B3LYP-D4/C-PCM predicts that the aqueous cleavage of the Ge-H bond of GeH2(GeH3)-H (a cluster model of germanium) by OH⁻ with N(CH3)4⁺ (3 further explicit waters, etchant at 1 mol/L, its parts already together, direct path with no adduct) (remark: this method missed its lab check; rough, as its top isn't a saddle; ωB97M-V's barriers for Ge and SiGe are far above those from measured etch rates) has a G(top) − G(bottom) at 25 °C for the two points that set the ωB97M-V barrier of 130.1 kJ/mol.

B3LYP-D4/C-PCM predicts that the wet-chemical oxidation of the Ge-Ge bond in a Ge(GeH3)3-GeH3 cluster representing germanium by aqueous ClO⁻ (3 further explicit waters, etchant at 1 mol/L, one-step oxidation) (remark: this method missed its lab check; only the oxidant's O transfer was searched, and its Cl transfer may be much faster; ωB97M-V's barriers for Ge and SiGe are far above those from measured etch rates) has a G(top) − G(bottom) at 25 °C for the two points that set the ωB97M-V barrier of 99.9 kJ/mol.

B3LYP-D4/C-PCM predicts that the Si(OSiH3)2(SiH3)-H + H2SO5 reaction in water oxidizing the Si-H bond (cluster model of silicon's native oxide) (3 further explicit waters, etchant at 1 mol/L, its parts already together, multistep oxidation) (remark: this method missed its lab check) has a G(top) − G(bottom) at 25 °C for the two points that set the ωB97M-V barrier of 103.8 kJ/mol.

B3LYP-D4/C-PCM gives acid-promoted Si-C bond cleavage of SiF3-CH2OH by H3O⁺ in aqueous solution, a cluster model for as-deposited and plasma-treated low-k dielectrics (3 further explicit waters, etchant at 1 mol/L, associative path) (remark: this method missed its lab check; probably too high, as the hydronium must stay beside the bond) a G(top) − G(bottom) at 25 °C for the two points that set the ωB97M-V barrier of 176.2 kJ/mol.

B3LYP-D4/C-PCM predicts that the aqueous cleavage of the Si-O bond of Si(CH2CH2CF3)(OH)2-OSiH3 (a cluster model of a low-k film or a silane's monolayer) by water (helped by H3PO4) (3 further explicit waters, etchant at 1 mol/L, associative path) (remark: this method missed its lab check) has a G(top) − G(bottom) at 25 °C for the two points that set the ωB97M-V barrier of 99.6 kJ/mol.

B3LYP-D4/C-PCM gives the Si–N bond-breaking reaction between HF and Si(NH2)3-NH2 (silicon nitride in the cluster approximation) under aqueous conditions (1 further explicit water, etchant at 1 mol/L, associative path) (remark: this method missed its lab check; ωB97M-V's Si-N barriers are far below those from measured etch rates) a G(top) − G(bottom) at 25 °C for the two points that set the ωB97M-V barrier of 10.7 kJ/mol.

B3LYP-D4/C-PCM gives aqueous Si-Si bond oxidation by H2O2 with added HF in the SiH2(OH)-SiH3 cluster used to model silicon (3 further explicit waters, etchant at 1 mol/L, its parts already together, multistep oxidation) (remark: this method missed its lab check) a G(top) − G(bottom) at 25 °C for the two points that set the ωB97M-V barrier of 89.9 kJ/mol.

B3LYP-D4/C-PCM predicts that Ge-Si bond breaking by H2O, with assistance from H3PO4, in the water-solvated GeH(OH)2-SiH3 cluster model of SiGe (3 further explicit waters, etchant at 1 mol/L, direct path with no adduct) (remark: this method missed its lab check; ωB97M-V's barriers for Ge and SiGe are far above those from measured etch rates) has a G(top) − G(bottom) at 25 °C for the two points that set the ωB97M-V barrier of 164.5 kJ/mol.